Relaxed structures from a DFT study of an O vacancy near the interface of La-doped HfO2/SiO2 on Si(001)

They can include metastable forms and reference structures, such as a clean host or a free molecule. Learned potentials proposed many of the starting structures, and made any amorphous part.

A reaction's end (H6Hf29La4O127Si122), relaxed in r2SCAN:
288
Lattice="10.8885 0 0 0 10.8885 0 -0.2157 0.2866 38.3443" pbc="T T T"
Si 7.395 1.525 0.169
Si 6.468 6.641 0.339
Si 3.585 9.506 0.315
Si 9.287 4.004 0.487
Si 4.338 4.377 0.507
Si 1.665 7.041 0.454
Si 9.991 10.065 0.547
Si 0.723 0.987 0.634
Si 5.557 2.647 1.5
Si 5.348 8.354 1.535
Si 8.046 5.543 1.721
Si 0.026 8.23 1.681
Si 2.53 0.061 1.802
Si 8.281 0.12 1.826
Si 10.784 2.806 1.839
Si 2.798 5.543 1.844
Si 4.063 1.447 2.95
Si 6.747 4.084 3.041
Si 9.469 6.907 3.01
Si 6.752 9.626 2.975
Si 1.342 4.175 3.088
Si 4.101 7.003 3.106
Si 1.284 9.558 3.193
Si 9.467 1.514 3.27
Si 5.384 0.085 4.362
Si 2.718 2.792 4.394
Si 5.416 5.524 4.391
Si 10.827 5.546 4.4
Si 8.102 8.259 4.373
Si 10.834 0.078 4.516
Si 8.065 2.846 4.536
Si 2.69 8.249 4.508
Si 1.354 1.444 5.805
Si 6.699 1.432 5.806
Si 4.031 4.184 5.761
Si 9.481 4.208 5.81
Si 1.293 6.876 5.804
Si 6.782 6.875 5.766
Si 4.055 9.638 5.799
Si 9.437 9.599 5.795
Si 8.085 0.07 7.143
Si 5.356 2.818 7.15
Si 10.839 2.815 7.134
Si 2.657 5.508 7.141
Si 5.404 8.24 7.125
Si 10.818 8.254 7.147
Si 2.693 0.084 7.176
Si 8.126 5.549 7.175
Si 9.454 1.442 8.482
Si 4.014 1.464 8.536
Si 1.299 4.162 8.509
Si 6.74 4.166 8.505
Si 4.024 6.882 8.486
Si 9.476 6.912 8.53
Si 1.303 9.605 8.516
Si 6.742 9.604 8.508
Si -0.053 0.114 9.852
Si 5.398 0.099 9.858
Si 2.623 2.796 9.882
Si 8.068 2.767 9.86
Si -0.046 5.538 9.858
Si 5.373 5.526 9.863
Si 2.662 8.22 9.868
Si 8.097 8.259 9.873
Si 9.466 4.138 11.144
Si 3.997 4.148 11.209
Si 6.738 6.888 11.224
Si 4.034 9.623 11.179
Si 9.454 9.659 11.187
Si 6.7 1.442 11.297
Si 1.275 1.458 11.279
Si 1.317 6.852 11.264
Si 8.095 5.438 12.496
Si 10.815 8.297 12.505
Si 8.124 0.095 12.617
Si 5.254 2.79 12.647
Si 10.763 2.853 12.607
Si 2.664 5.43 12.637
Si 5.381 8.29 12.556
Si 2.701 10.963 12.565
Si 9.475 6.84 13.751
Si 6.689 4.157 13.906
Si 4.04 6.886 13.877
Si 1.295 9.645 13.878
Si 9.417 1.514 14.009
Si 6.753 9.623 13.965
Si 3.891 1.43 14.113
Si 1.281 4.071 14.079
Si 0.3 0.473 15.111
Si 0.204 5.861 15.139
Si 7.922 7.918 15.094
Si 2.468 8.051 15.141
Si 5.623 5.789 15.207
Si 5.599 0.307 15.303
Si 7.754 2.622 15.323
Si 1.964 2.185 15.438
O 1.331 6.964 15.594
O 6.787 6.877 15.666
O 6.683 1.452 15.776
H 5.019 5.217 16.438
O 8.861 8.375 16.358
H 10.782 10.865 16.442
O 3.168 8.576 16.525
O 10.41 5.453 16.561
O 8.2 3.426 16.677
O 5.021 10.49 16.666
O 1.995 2.369 17.112
Si 3.763 9.794 17.389
O 2.593 10.838 17.687
Si 8.866 8.326 17.956
Si 10.459 5.64 18.144
Si 8.088 3.973 18.191
Si 1.873 1.257 18.322
O 7.184 5.315 18.336
O 9.389 9.757 18.441
O 7.381 7.989 18.49
O 0.326 0.837 18.642
O 9.832 7.116 18.571
O 9.563 4.422 18.717
O 1.056 5.602 18.768
O 4.265 9.203 18.82
O 7.444 2.803 19.079
O 5.136 6.719 19.052
Si 6.759 6.639 19.172
Si 10.249 10.696 19.444
O 2.558 1.672 19.726
Si 4.219 7.851 19.746
O 5.658 0.967 19.869
O 2.743 7.226 20.006
O 3.147 4.658 20.107
Si 1.991 5.783 20.072
Si 6.487 2.278 20.263
O 0.257 9.584 20.265
O 9.289 0.587 20.445
O 5.517 3.564 20.652
O 7.224 6.667 20.718
O 2.794 9.881 20.914
O 5.032 8.449 21.033
Hf 4.678 10.584 21.046
O 0.549 3.115 21.224
Si 4.204 4.303 21.283
O 1.007 5.681 21.384
La 9.87 7.407 21.466
Si 1.324 9.806 21.508
O 7.37 2.096 21.613
O 9.438 4.992 21.588
O 8.384 9.168 21.619
Hf 2.085 1.976 21.659
Si 0.005 4.421 21.964
O 4.844 5.588 22.024
Hf 8.251 0.269 22.099
O 0.989 0.347 22.236
O 3.877 0.941 22.319
Hf 6.712 8.272 22.313
O 3.399 3.439 22.38
O 6.228 10.383 22.358
La 7.262 4.578 22.462
O 0.963 8.611 22.484
O 7.745 6.771 23.134
O 9.505 0.545 23.536
O 0.012 4.144 23.545
O 2.553 6.883 23.707
O 10.157 7.342 23.726
O 5.23 8.089 23.826
O 1.929 1.968 23.943
Hf 4.38 6.347 23.878
O 5.76 2.468 24.052
Hf 3.955 1.716 24.214
O 7.511 9.081 24.316
Hf 0.373 0.796 24.438
O 6.085 5.081 24.424
Hf 1.037 7.905 24.485
Hf 8.575 7.421 24.941
O 1.274 9.981 25.008
O 4.088 10.773 25.035
Hf 5.821 9.696 25.253
Hf 10.69 4.29 25.51
O 8.948 5.43 25.55
O 0.736 6.051 25.458
O 10.403 2.147 25.701
Hf 5.996 3.574 25.744
O 4.093 5.863 25.824
O 4.188 2.622 26.181
O 9.862 8.4 26.172
O 7.719 2.887 26.333
O 2.18 7.959 26.313
O 4.789 8.637 26.578
Hf 2.76 9.868 26.607
O 6.624 10.917 26.579
O 7.369 7.31 26.718
O 1.494 4.018 26.807
Hf 2.256 5.953 26.789
O 1.807 0.796 27.049
Hf 5.357 6.771 27.247
O 6.3 4.953 27.298
Hf 9.179 1.976 27.413
O 9.853 4.094 27.526
Hf 8.268 5.457 27.539
O 9.727 10.906 27.669
Hf 3.244 1.967 27.905
Hf 9.111 8.814 27.959
O 4.12 10.854 27.966
O 3.763 5.938 28.273
O 1.042 6.154 28.418
Hf 6.175 0.308 28.486
O 1.843 9.489 28.497
O 9.149 6.856 28.698
O -0.132 2.152 28.795
Hf 0.667 4.055 28.807
O 7.392 9.483 28.831
O 7.643 1.749 28.905
Hf 0.483 11.085 29.022
O 5.072 2.081 29.061
O 2.519 3.39 29.174
O 5.854 7.043 29.2
O 8.036 4.66 29.426
O 10.451 9.193 29.428
O 2.379 0.907 29.659
Hf 1.252 7.72 29.751
O 3.353 7.987 29.867
Hf 3.337 10.007 30.036
Hf 6.761 3.257 30.14
Hf 4.139 6.075 30.231
O 5.365 10.168 30.165
Hf 6.448 8.459 30.414
O 5.147 4.364 30.492
O -0.048 4.649 30.672
O 2.172 5.812 30.814
Hf 9.093 5.937 30.826
H 8.409 11.002 30.827
O -0.174 7.174 30.981
O 8.123 7.732 31.015
O 0.054 0.525 31.089
La 3.649 2.308 31.211
O 1.59 9.162 31.274
H 7.975 10.781 31.411
O 6.179 1.978 31.647
O 5.211 7.3 31.676
O 1.23 2.92 31.77
O 7.912 4.248 31.821
Si 1.378 4.682 31.795
O 3.448 10.833 31.913
La 9.893 9.043 31.978
Si 0.108 1.762 32.138
O 9.475 2.28 32.211
O 3.047 4.342 32.476
O 9.304 6.474 32.902
Si 8.555 3.346 33.016
Hf 2.425 9.621 33.131
O 0.765 5.278 33.156
Si 6.11 1.899 33.282
Si 4.821 7.365 33.277
O 3.291 7.878 33.373
O 4.862 2.967 33.593
O 0.532 1.299 33.656
Si 4.068 4.42 33.746
O 4.953 5.786 33.724
O 5.915 0.389 33.785
Si 6.79 9.79 33.807
O 7.447 2.561 33.89
Si 10.214 5.57 33.852
O 0.414 9.688 33.895
O 5.752 8.466 33.99
O 9.464 4.144 34.067
O 3.131 10.655 34.664
Si 0.093 11.056 34.768
O 3.288 4.442 35.132
O 9.458 0.455 35.243
O 10.516 6.168 35.316
O 7.363 9.837 35.385
Si 2.664 0.427 36.034
O 2.794 2.043 36.024
O 1.042 11.032 36.08
Si 2.553 3.608 36.29
O 1.008 4.099 36.331
Si 8.287 10.792 36.277
Si 0.131 5.431 36.661
O 7.346 1.014 37.06
O 3.499 10.685 37.284
O 9.119 9.977 37.417
O 9.744 4.999 37.536
O 0.981 6.533 37.464
H 6.892 7.452 37.451
H 0.868 1.821 37.661
O 3.234 3.987 37.685
O 8.044 3.165 38.241
O 5.142 5.787 38.219
O 2.444 8.505 38.247

A reaction's end (H6Hf29La4O127Si122), relaxed in r2SCAN:
288
Lattice="10.8885 0 0 0 10.8885 0 -0.2157 0.2866 38.3443" pbc="T T T"
Si 7.387 1.598 0.265
Si 3.557 9.546 0.307
Si 6.463 6.669 0.361
Si 9.293 4.061 0.534
Si 4.337 4.391 0.513
Si 1.64 7.071 0.462
Si 9.989 10.105 0.633
Si 0.72 1.022 0.668
Si 5.337 8.395 1.534
Si 5.549 2.692 1.559
Si 0.026 8.258 1.728
Si 2.531 0.095 1.823
Si 2.784 5.564 1.835
Si 8.045 5.594 1.759
Si 8.277 0.167 1.893
Si 10.784 2.843 1.87
Si 4.057 1.475 2.986
Si 6.739 9.653 3.001
Si 6.753 4.127 3.079
Si 1.344 4.207 3.112
Si 9.465 6.945 3.053
Si 4.092 7.029 3.101
Si 1.293 9.59 3.223
Si 9.477 1.557 3.317
Si 5.378 0.111 4.392
Si 2.714 2.824 4.422
Si 5.408 5.563 4.409
Si 10.826 5.574 4.427
Si 8.093 8.295 4.404
Si 10.841 0.108 4.548
Si 2.694 8.27 4.526
Si 8.065 2.883 4.573
Si 1.355 1.475 5.836
Si 6.697 1.46 5.83
Si 4.03 4.216 5.783
Si 9.483 4.24 5.842
Si 1.294 6.904 5.826
Si 6.775 6.906 5.79
Si 9.434 9.631 5.82
Si 4.053 9.66 5.823
Si 2.692 0.107 7.199
Si 8.082 0.098 7.167
Si 5.353 2.846 7.17
Si 10.837 2.842 7.162
Si 2.654 5.535 7.163
Si 8.121 5.579 7.197
Si 5.401 8.267 7.152
Si 10.815 8.281 7.167
Si 9.451 1.467 8.505
Si 1.298 4.188 8.531
Si 6.738 4.191 8.525
Si 4.021 6.907 8.507
Si 9.473 6.938 8.55
Si 1.299 9.63 8.536
Si 6.74 9.63 8.53
Si 4.013 1.489 8.554
Si 5.395 0.124 9.878
Si 10.831 0.136 9.87
Si 2.62 2.817 9.9
Si 8.063 2.79 9.88
Si 5.368 5.548 9.881
Si -0.052 5.562 9.877
Si 2.657 8.243 9.887
Si 8.094 8.282 9.893
Si 3.994 4.167 11.225
Si 9.462 4.16 11.16
Si 6.733 6.908 11.24
Si 4.029 9.645 11.195
Si 9.45 9.681 11.203
Si 1.271 1.479 11.295
Si 6.696 1.464 11.315
Si 1.313 6.874 11.281
Si 8.088 5.456 12.51
Si 10.81 8.317 12.519
Si 2.695 0.094 12.581
Si 8.119 0.113 12.63
Si 10.758 2.872 12.62
Si 2.659 5.447 12.65
Si 5.375 8.309 12.57
Si 5.248 2.81 12.665
Si 9.469 6.858 13.759
Si 6.685 4.174 13.923
Si 4.035 6.902 13.886
Si 1.291 9.662 13.892
Si 9.414 1.529 14.018
Si 6.747 9.64 13.976
Si 3.884 1.448 14.128
Si 1.277 4.087 14.092
Si 0.294 0.489 15.123
Si 0.196 5.876 15.145
Si 7.918 7.935 15.102
Si 2.461 8.063 15.148
Si 5.616 5.807 15.22
Si 5.592 0.321 15.314
Si 7.751 2.632 15.332
Si 1.957 2.201 15.453
O 1.321 6.978 15.601
O 6.78 6.897 15.673
O 6.677 1.464 15.783
H 5.009 5.237 16.449
O 8.863 8.391 16.359
O 3.169 8.581 16.528
H 10.77 10.879 16.452
O 10.394 5.461 16.559
O 8.203 3.425 16.687
O 5.013 10.503 16.674
O 1.988 2.382 17.124
Si 3.752 9.804 17.393
O 2.575 10.845 17.672
Si 8.86 8.335 17.959
Si 10.451 5.647 18.143
Si 8.08 3.976 18.198
Si 1.863 1.26 18.327
O 7.17 5.316 18.321
O 9.378 9.766 18.447
O 7.372 7.991 18.476
O 0.314 0.844 18.641
O 9.827 7.124 18.569
O 9.554 4.432 18.721
O 1.052 5.603 18.756
O 4.246 9.213 18.824
O 5.123 6.727 19.027
O 7.438 2.807 19.087
Si 6.745 6.641 19.156
Si 10.246 10.699 19.451
O 2.556 1.655 19.73
Si 4.207 7.851 19.738
O 5.666 0.944 19.86
O 2.735 7.22 20
O 3.14 4.651 20.099
Si 1.984 5.776 20.065
Si 6.48 2.261 20.263
O 0.263 9.583 20.253
O 9.292 0.587 20.458
O 5.498 3.536 20.653
O 7.212 6.662 20.699
O 2.794 9.856 20.939
O 5.032 8.442 21.018
Hf 4.672 10.576 21.048
O 0.539 3.108 21.194
Si 4.191 4.29 21.28
O 0.992 5.67 21.37
La 9.857 7.39 21.453
Si 1.316 9.791 21.512
O 7.362 2.077 21.614
O 9.423 4.974 21.574
O 8.371 9.162 21.599
Hf 2.067 1.97 21.662
Si -0.009 4.406 21.946
O 4.844 5.572 22.015
Hf 8.247 0.254 22.106
O 0.982 0.335 22.236
O 3.874 0.957 22.296
Hf 6.706 8.256 22.295
O 3.374 3.443 22.381
O 6.212 10.373 22.378
La 7.251 4.549 22.461
O 0.931 8.597 22.48
O 7.744 6.753 23.101
O 9.504 0.518 23.54
O 0.006 4.116 23.524
O 2.546 6.871 23.687
O 10.158 7.272 23.701
O 5.222 8.079 23.797
O 1.917 1.953 23.937
Hf 4.374 6.339 23.866
O 5.752 2.489 24.032
Hf 3.948 1.722 24.197
O 7.513 9.056 24.3
Hf 0.373 0.771 24.447
O 6.099 5.091 24.416
Hf 1.02 7.871 24.478
Hf 8.566 7.377 24.906
O 1.267 9.942 24.988
O 4.063 10.767 24.987
Hf 5.812 9.708 25.198
O 0.748 6.011 25.446
Hf 10.694 4.257 25.491
O 8.951 5.396 25.524
O 10.379 2.128 25.685
Hf 5.977 3.587 25.735
O 4.099 5.839 25.805
O 9.88 8.361 26.118
O 4.173 2.62 26.156
O 7.707 2.924 26.34
O 2.185 7.924 26.301
O 4.796 8.645 26.534
O 6.581 10.977 26.501
Hf 2.749 9.845 26.569
O 7.382 7.277 26.681
O 1.51 3.97 26.793
Hf 2.27 5.914 26.772
O 1.774 0.782 26.988
Hf 5.369 6.788 27.239
O 6.279 4.952 27.292
Hf 9.155 1.956 27.397
O 9.86 4.071 27.503
Hf 8.255 5.409 27.51
O 9.702 10.879 27.623
Hf 3.199 1.956 27.857
Hf 9.092 8.769 27.885
O 4.086 10.863 27.907
O 3.77 5.92 28.252
Hf 6.142 0.308 28.423
O 1.039 6.108 28.398
O 1.815 9.476 28.456
O 9.118 6.822 28.663
O 7.324 9.429 28.652
O -0.159 2.12 28.773
Hf 0.655 4.025 28.79
O 7.613 1.721 28.874
O 5.048 2.081 29.031
Hf 0.447 11.051 28.986
O 2.499 3.357 29.166
O 5.849 7.064 29.171
O 8.033 4.59 29.401
O 10.421 9.149 29.371
O 2.347 0.88 29.618
Hf 1.226 7.682 29.709
O 3.304 7.971 29.816
Hf 3.305 9.983 30
Hf 6.729 3.221 30.117
O 5.314 10.181 30.096
Hf 4.184 6.112 30.191
Hf 6.538 8.567 30.363
O 5.139 4.364 30.492
O -0.02 4.604 30.666
O 2.208 5.785 30.821
Hf 9.071 5.866 30.812
O 10.681 7.127 30.926
O 0.023 0.48 31.057
O 8.041 7.548 31.061
H 7.772 9.955 31.14
La 3.616 2.285 31.164
O 1.546 9.13 31.238
O 6.127 1.942 31.649
O 5.196 7.432 31.645
O 1.216 2.863 31.774
O 7.868 4.216 31.821
Si 1.389 4.65 31.781
La 9.815 9.009 31.852
O 3.399 10.81 31.893
Si 0.064 1.725 32.096
O 9.434 2.258 32.12
O 3.025 4.271 32.49
O 9.311 6.408 32.892
Si 8.551 3.307 32.982
Hf 2.329 9.62 33.087
O 0.782 5.241 33.153
Si 4.769 7.403 33.218
Si 6.092 1.918 33.273
H 7.74 9.73 33.3
O 3.253 7.914 33.378
O 0.396 1.268 33.645
O 4.887 2.993 33.629
Si 4.054 4.429 33.733
O 4.907 5.822 33.652
O 5.859 0.403 33.832
Si 10.224 5.516 33.837
O 7.466 2.492 33.871
O 0.319 9.658 33.863
O 9.485 4.075 34.037
O 5.708 8.499 33.992
Si 6.571 9.857 34.187
O 3.047 10.654 34.641
Si -0.014 11.009 34.742
O 3.307 4.467 35.142
O 9.332 0.335 35.244
O 10.497 6.127 35.306
O 7.132 9.877 35.702
Si 2.571 0.437 36.002
O 2.725 2.053 35.987
O 0.946 11.04 36.051
Si 2.564 3.622 36.29
O 1.031 4.136 36.381
Si 8.239 10.824 36.413
Si 0.124 5.454 36.673
O 7.359 1.105 37.15
O 3.417 10.707 37.259
O 0.943 6.597 37.457
H 6.896 7.463 37.471
O 9.093 10.005 37.514
O 9.747 5.021 37.564
H 0.854 1.818 37.677
O 3.293 3.949 37.677
O 5.142 5.81 38.24
O 8.018 3.242 38.317
O 2.424 8.534 38.268

A reaction's end (H4Hf29La4O127Si122), relaxed in r2SCAN:
286
Lattice="10.8885 0 0 0 10.8885 0 -0.2157 0.2866 38.3443" pbc="T T T"
Si 7.382 1.507 0.149
Si 6.455 6.626 0.334
Si 3.575 9.492 0.313
Si 9.273 3.985 0.48
Si 4.325 4.364 0.509
Si 1.659 7.026 0.454
Si 9.977 10.051 0.521
Si 0.712 0.973 0.624
Si 5.547 2.632 1.493
Si 5.338 8.339 1.532
Si 8.033 5.526 1.714
Si 0.011 8.219 1.667
Si 2.517 0.049 1.797
Si 8.27 0.103 1.808
Si 10.773 2.791 1.831
Si 2.79 5.532 1.848
Si 4.053 1.434 2.944
Si 6.737 4.069 3.037
Si 9.458 6.894 3
Si 6.744 9.613 2.968
Si 1.331 4.16 3.084
Si 4.093 6.992 3.106
Si 1.269 9.544 3.184
Si 9.455 1.497 3.258
Si 5.375 0.073 4.356
Si 2.709 2.78 4.389
Si 5.408 5.511 4.389
Si 10.816 5.534 4.394
Si 8.094 8.247 4.366
Si 10.823 0.065 4.51
Si 8.057 2.831 4.529
Si 2.678 8.239 4.503
Si 1.344 1.432 5.8
Si 6.69 1.42 5.801
Si 4.021 4.173 5.758
Si 9.472 4.196 5.804
Si 1.284 6.864 5.8
Si 6.775 6.863 5.762
Si 4.046 9.627 5.794
Si 9.427 9.587 5.791
Si 8.077 0.059 7.139
Si 5.348 2.807 7.146
Si 10.831 2.805 7.13
Si 2.649 5.498 7.137
Si 5.396 8.23 7.121
Si 10.81 8.244 7.144
Si 2.685 0.074 7.172
Si 8.119 5.538 7.171
Si 9.447 1.432 8.478
Si 4.006 1.455 8.533
Si 1.292 4.152 8.505
Si 6.733 4.156 8.502
Si 4.017 6.873 8.482
Si 9.469 6.901 8.527
Si 1.296 9.596 8.512
Si 6.734 9.594 8.505
Si 10.83 0.105 9.849
Si 5.392 0.091 9.856
Si 2.617 2.789 9.88
Si 8.063 2.759 9.858
Si -0.052 5.529 9.857
Si 5.367 5.518 9.861
Si 2.656 8.211 9.866
Si 8.091 8.251 9.87
Si 9.46 4.131 11.143
Si 3.991 4.141 11.207
Si 6.733 6.88 11.223
Si 4.028 9.615 11.177
Si 9.448 9.651 11.185
Si 6.695 1.434 11.295
Si 1.269 1.45 11.277
Si 1.312 6.845 11.263
Si 8.092 5.432 12.496
Si 10.81 8.289 12.505
Si 5.25 2.784 12.646
Si 10.758 2.846 12.606
Si 2.661 5.425 12.637
Si 5.378 8.284 12.555
Si 2.697 10.957 12.563
Si 8.121 10.978 12.616
Si 9.472 6.834 13.755
Si 6.685 4.151 13.907
Si 4.037 6.882 13.878
Si 1.292 9.639 13.876
Si 9.414 1.509 14.01
Si 6.75 9.618 13.964
Si 3.888 1.424 14.112
Si 1.277 4.066 14.078
Si 0.298 0.467 15.11
Si 0.204 5.856 15.142
Si 7.92 7.914 15.097
Si 2.466 8.049 15.141
Si 5.62 5.785 15.208
Si 5.598 0.302 15.302
Si 7.751 2.62 15.325
Si 1.962 2.18 15.437
O 1.331 6.96 15.593
O 6.784 6.873 15.668
O 6.681 1.448 15.777
H 5.017 5.213 16.439
O 8.857 8.374 16.361
H 10.782 10.857 16.442
O 3.162 8.577 16.527
O 10.415 5.45 16.567
O 8.194 3.426 16.68
O 5.023 10.483 16.664
O 1.994 2.368 17.109
Si 3.763 9.792 17.391
O 2.601 10.843 17.691
Si 8.865 8.326 17.96
Si 10.461 5.64 18.15
Si 8.087 3.975 18.194
Si 1.875 1.259 18.323
O 7.186 5.319 18.342
O 9.391 9.756 18.445
O 7.381 7.991 18.496
O 0.329 0.834 18.64
O 9.833 7.116 18.574
O 9.564 4.421 18.719
O 1.057 5.604 18.78
O 4.268 9.201 18.821
O 7.444 2.808 19.084
O 5.138 6.719 19.064
Si 6.76 6.641 19.18
Si 10.252 10.697 19.447
O 2.554 1.682 19.728
Si 4.221 7.854 19.754
O 5.655 0.981 19.875
O 2.745 7.232 20.015
O 3.15 4.664 20.121
Si 1.993 5.788 20.084
Si 6.489 2.288 20.272
O 0.259 9.588 20.272
O 9.294 0.594 20.445
O 5.523 3.576 20.665
O 7.226 6.673 20.726
O 2.797 9.894 20.911
O 5.034 8.456 21.04
Hf 4.683 10.592 21.051
O 0.55 3.119 21.24
Si 4.207 4.308 21.298
O 1.01 5.685 21.396
La 9.874 7.414 21.474
Si 1.33 9.81 21.512
O 7.376 2.104 21.62
O 9.44 4.999 21.59
O 8.393 9.178 21.622
Hf 2.087 1.977 21.663
Si 0.005 4.427 21.973
O 4.845 5.592 22.045
Hf 8.263 0.279 22.103
O 0.995 0.349 22.244
O 3.881 0.944 22.329
Hf 6.719 8.286 22.319
O 3.401 3.437 22.389
O 6.239 10.396 22.354
La 7.266 4.59 22.474
O 0.978 8.61 22.485
O 7.758 6.789 23.138
O 9.516 0.557 23.542
O 0.003 4.157 23.555
O 2.564 6.887 23.724
O 10.161 7.362 23.736
O 5.24 8.109 23.837
Hf 4.395 6.365 23.895
O 1.931 1.977 23.951
O 5.756 2.518 24.053
Hf 3.961 1.74 24.215
O 7.519 9.102 24.318
O 6.109 5.12 24.437
Hf 0.38 0.808 24.455
Hf 1.046 7.915 24.491
Hf 8.582 7.445 24.95
O 1.29 9.988 25.008
O 4.116 10.8 25.047
Hf 5.833 9.707 25.272
Hf 10.684 4.305 25.519
O 0.737 6.063 25.465
O 8.944 5.457 25.568
O 10.397 2.164 25.707
Hf 5.991 3.613 25.756
O 4.11 5.865 25.838
O 4.191 2.643 26.188
O 9.865 8.424 26.18
O 7.698 2.884 26.335
O 2.186 7.965 26.32
O 4.779 8.647 26.58
Hf 2.768 9.876 26.608
O 6.659 10.876 26.632
O 1.489 4.028 26.807
Hf 2.265 5.958 26.788
O 7.383 7.371 26.754
O 1.809 0.808 27.039
O 6.317 4.992 27.308
Hf 5.363 6.8 27.276
Hf 9.166 1.989 27.416
O 9.844 4.106 27.535
Hf 8.283 5.491 27.561
O 9.723 10.92 27.663
Hf 3.248 1.972 27.904
Hf 9.09 8.834 27.962
O 4.123 10.868 27.97
O 3.77 5.957 28.281
O 1.048 6.156 28.418
Hf 6.181 0.324 28.526
O 1.84 9.501 28.489
O 9.166 6.881 28.71
O -0.133 2.161 28.79
Hf 0.67 4.059 28.808
O 7.645 1.775 28.92
O 7.441 9.55 28.955
Hf 0.475 11.094 29.01
O 5.071 2.094 29.072
O 2.522 3.396 29.169
O 5.844 7.105 29.225
O 8.031 4.688 29.441
O 10.452 9.197 29.417
O 2.365 0.917 29.659
Hf 1.24 7.725 29.74
O 3.325 7.994 29.88
Hf 3.319 10.016 30.038
Hf 6.763 3.276 30.155
Hf 4.139 6.095 30.239
O 5.338 10.18 30.174
O 5.145 4.383 30.503
Hf 6.453 8.498 30.484
O -0.051 4.656 30.672
O 2.176 5.803 30.819
Hf 9.096 5.94 30.846
O -0.167 7.184 30.996
O 8.129 7.723 31.032
O 0.008 0.522 31.074
La 3.645 2.313 31.21
O 1.568 9.181 31.269
O 6.173 1.986 31.65
O 1.217 2.913 31.75
O 5.194 7.31 31.695
O 7.909 4.245 31.834
Si 1.373 4.677 31.796
La 9.901 9.064 31.944
O 3.428 10.841 31.917
Si 0.094 1.758 32.126
O 9.463 2.272 32.224
O 3.029 4.327 32.491
O 9.301 6.463 32.912
Si 8.548 3.34 33.031
Hf 2.406 9.625 33.13
O 0.757 5.262 33.16
Si 6.099 1.907 33.283
Si 4.792 7.37 33.292
O 3.259 7.876 33.376
O 0.543 1.289 33.636
O 4.856 2.976 33.598
O 4.928 5.792 33.736
O 5.882 0.399 33.783
Si 4.051 4.421 33.757
Si 6.743 9.804 33.757
O 7.436 2.556 33.901
Si 10.21 5.561 33.861
O 0.393 9.687 33.889
O 5.717 8.48 34
O 9.457 4.136 34.083
O 3.127 10.643 34.665
Si 0.089 11.061 34.758
O 3.28 4.439 35.147
O 9.462 0.486 35.235
O 10.516 6.161 35.322
O 7.396 9.845 35.306
Si 2.66 0.417 36.032
O 2.794 2.033 36.022
O 1.037 11.028 36.071
Si 8.283 10.794 36.242
Si 2.542 3.595 36.296
O 0.994 4.078 36.329
Si 0.124 5.415 36.663
O 7.326 0.996 37.037
O 3.491 10.672 37.283
H 6.878 7.437 37.445
O 9.107 9.972 37.386
O 9.732 4.988 37.534
O 0.982 6.508 37.469
H 0.864 1.812 37.655
O 3.211 3.971 37.696
O 8.037 3.144 38.225
O 5.127 5.773 38.213
O 2.434 8.491 38.243
